First-principles data

dissociation step *CH2CH → *CH2 + *CH on the (10-15) facet of Ru by harmonic transition-state theory on RPBE//rev-vdW-DF2 → log10 k_fwd (s⁻¹) at 200 °C 3.2, log10 k_fwd (s⁻¹) at 300 °C 5.0, log10 k_fwd (s⁻¹) at 400 °C 6.2, log10 of the reverse rate constant in s⁻¹ at 300 °C, per site at unit coverages 0.5
cyclo[CH2CH2CH2CH2CH2]* + * → cyclo[CH2CH2CH2CH2CH]* + H* over Mo(110) by harmonic transition-state theory on optB88-vdW//rev-vdW-DF2 (remark: the same calculation in rev-vdW-DF2 missed its lab check on barriers) → log10 k_fwd (s⁻¹) at 200 °C 5.5, log10 k_fwd (s⁻¹) at 300 °C 6.6, log10 k_fwd (s⁻¹) at 400 °C 7.4, log10 of the reverse rate constant in s⁻¹ at 300 °C, per site at unit coverages 2.2, log10 of the reactive sticking probability at 300 °C -3.8